Simulation summary

| formula | symmetry | theory | remark | mixing energy relative to Ga₂AlAsTe₃ and Ga₂AlAsS₃ in the Cm structure [meV/atom] |
|---|---|---|---|---|
| Ga2AlAsTe2S | Cm | rSCAN | doubtful: it includes the strain energy of another functional's geometry | -15.46 |